DFT results

Formula; Symmetry; Case; Functional; Remark; Result
Ga7As6Bi; I-4m2; -; GGA-PBEsol; -; "lowest q = 0 optical phonon frequency ν_opt (minus sign if imaginary) 28.30 cm^-1; mean κ_lat (T = 300 K) 10.81 W m-1 K-1; phonon thermal conductivity κph in the plane normal to c at 300 K 13.62 W m-1 K-1; lattice thermal conductivity (κxx + κyy + κzz)/3 at 300 K with one isotope per element 10.94 W m-1 K-1"
CoCrTa2; I4/mmm; -; r²SCAN; -; "a 4.343 Å; cell length c 6.144 Å; ρ 13.55 g/cm3; mean NN distance 2.659 Å; average distance from Cr to its 8 nearest neighbors 2.660 Å"
scandium oxysulphide (Sc2O2S); P-3m1; -; r²SCAN+rVV10; -; theoretical bandgap energy 2.35 eV
SrZnAg; P-6m2; -; GGA-PBEsol; doubtful; out-of-plane (c-axis) ρλ product 19.15 10⁻¹⁶ Ω m²
Cs2BiOF5; I4mm; on the lattice of Cs2VOF5; GGA-PBEsol; -; "lowest q = 0 optical phonon frequency ν_opt (minus sign if imaginary) 65.10 cm^-1; average ε∞ 2.542; static refractive index n(0) averaged over directions 1.595; double refraction (ne − no) 0.029"
AuSrO2; P4/mmm; -; r²SCAN; without LO-TO splitting; highest optical phonon frequency at Γ 549 cm^-1
Al3Rh; Pm-3n; -; GGA-PBEsol; -; "isotropic aggregate VS 4.218 km s⁻¹; ΘD (elastic) 571.5 K"
Ti4Ni4In2SbP; I-4; -; PET-OMat-S+D3(BJ) (machine-learned potential); -; lowest q = 0 optical phonon frequency ν_opt (minus sign if imaginary) 103.0 cm^-1
SnTiHfBa3O9; P3m1; -; mBEEF; -; ΔH_mix relative to Ba3HfSn2O9 (P-3m1) and Ba3HfTi2O9 (P-3m1) -0.673 meV per atom
V3TiO6; R3; -; PET-OMat-S (machine-learned potential); -; volume 10.8 Å3/atom
Sn7Si; I-42m; -; GGA-PBEsol; -; "ρ 6.983 g/cm3; mean NN distance 2.857 Å; a 8.068 Å; cell length c 6.277 Å; ⟨dNN⟩ (Si site, 6-fold coordination) 2.880 Å"
V2Mn; I41/amd; -; SCAN; doubtful; "electronic DOS in a window of about ±0.4 eV centered on the Fermi energy 1.017 states/eV per atom; near-EF spin polarization 3.02 %; maximum local spin moment 3.344 μ_B"